compound  symmetry  case  functional  remark  result
hexagonal SiSn  P63mc  (0001)-plane biaxial strain: +1%  MS-PBEl  -  energy relative to the unstrained cell 3.043 meV/atom; mean in-plane stress, positive in tension 1.411 GPa
Ba2Cu3AgO4  C2/m  -2% uniaxial strain along [010]  r2SCAN+rVV10  -  energy relative to the unstrained cell 1.962 meV/atom; uniaxial stress, positive in tension -1.913 GPa
AlSb  F-43m  -3% uniaxial strain along [111]  r2SCAN meta-GGA  -  energy relative to the unstrained cell 8.357 meV/atom; uniaxial stress, positive in tension -3.006 GPa
delafossite YCuO2  R-3m  under biaxial strain of +2% in the (11-20) plane, other dimensions fixed  MACE-MPA-0 (machine-learned potential)  -  energy relative to the unstrained cell 11.76 meV/atom; mean in-plane stress, positive in tension 5.732 GPa
zinc-blende GaN  F-43m  +3.6% shear strain between [110] and [001]  Stillinger-Weber (force field)  -  energy relative to the unstrained cell 5.696 meV/atom; shear stress 4.410 GPa
α-Si3N4  P31c  +2.25% shear strain between [0001] and [11-20]  r2SCAN meta-GGA  -  energy relative to the unstrained cell 2.262 meV/atom; shear stress 3.089 GPa
orthorhombic Cu2SnSiO6  Pmm2  shear strain of +2.25% between the [100] and [010] directions  PET-OMat-S (machine-learned potential)  not the ground state  energy relative to the unstrained cell 0.458 meV/atom; shear stress 0.471 GPa
N  C2/c  -2% uniaxial strain along [001]  r2SCAN+D3(BJ)  -  energy relative to the unstrained cell 0.098 meV/atom; uniaxial stress, positive in tension -0.079 GPa
monoclinic PbGe2Te3  Cm  (001)-plane biaxial strain: -1%  DFT-LDA  -  energy relative to the unstrained cell 1.002 meV/atom; mean in-plane stress, positive in tension -0.507 GPa
monoclinic LuTaO4  P2/c  +2.4% axial strain in the [010] direction  DFT (PBEsol)  -  energy relative to the unstrained cell 1.969 meV/atom; uniaxial stress, positive in tension 1.949 GPa
gray Se  -  +3% axial strain in the [0001] direction  DFT-LDA  doubtful: it relaxed to a cell whose proportions differ from the given one's by over 8%  energy relative to the unstrained cell 5.092 meV/atom; uniaxial stress, positive in tension 2.436 GPa
chalcopyrite AgGaSe2  I-42d  +2.4% axial strain in the [110] direction  DFT (PBEsol)  -  energy relative to the unstrained cell 2.408 meV/atom; uniaxial stress, positive in tension 1.317 GPa
SrAlGaB2O7  R3  -1.5% biaxial strain in the (0001) plane  DFT (PBEsol)  -  energy relative to the unstrained cell 3.469 meV/atom; mean in-plane stress, positive in tension -2.598 GPa
trigonal LiZrSe2  P-3m1  -1.5% axial strain in the [0001] direction  MACE-MPA-0 (machine-learned potential)  -  energy relative to the unstrained cell 1.359 meV/atom; uniaxial stress, positive in tension -1.419 GPa
rhombohedral MnSiO3  R-3  under biaxial strain of +1.6% in the (0001) plane, other dimensions fixed  rigid-ion Morse (force field)  -  energy relative to the unstrained cell 6.093 meV/atom; mean in-plane stress, positive in tension 5.746 GPa
downeyite (SeO2)  -  (001)-plane biaxial strain: -2%  MACE-MPA-0+D3(BJ) (machine-learned potential)  -  energy relative to the unstrained cell 2.737 meV/atom; mean in-plane stress, positive in tension -1.592 GPa